Calculated properties

ordered HgTe0.8S0.2 (space group #160) | Boltzmann equation in r2SCAN | mean relative phonon linewidth at room temperature (BTE, r2SCAN): 32.90 %
Ta2NbC3 (tantalum niobium carbide) (space group #71) | r2SCAN with the coupling to phonons | Sommerfeld constant γ from r2SCAN: 7.87 mJ/(mol K²)
Sc3PS2 (space group #71), temperature: 300 | PET-OMAD, anharmonic (SCPH), on a structure that the potential relaxed and DFT didn't | lowest static mode wavenumber in the superlattice at room temperature from SCPH using a machine-learned force field: 51 1/cm | lowest static phonon frequency among unit-cell-doubling modes at room temperature from SCPH using a machine-learning interatomic potential: 92 1/cm | anharmonicity measure σ including zero-point motion at room temperature from SCPH with a machine-learned potential: 0.19 | SCPH phonon free energy at room temperature using a machine learning interatomic potential: 11.7 meV atom⁻¹ | temperature above which the structure is dynamically stable by SCPH with a machine-learning interatomic potential: 0.0 K | degree of anharmonicity σ at room temperature from SCPH with a machine-learning interatomic potential, neglecting zero-point vibrations: 0.18
intermetallic Sc3Rh4Cu (space group #123) | DFT (r2SCAN) | E_f: -0.81 eV/atom